## AlP(001) with a ScAs overlayer
r2SCAN with HSE06 band edges results
remark: this method failed a lab check: a barrier's change between two contacts on one III–V crystal; this method failed a lab check: a barrier's change between two nitrides or other such compounds on Si or Ge
Ec − EF at the interface: 1.05 eV
EF − Ev at the interface: 1.21 eV